Computed values

orthorhombic As2GaK2Na in Ibam, start: r²SCAN | GW (G0W0 from r2SCAN) | calculated energy band gap: 1.93 eV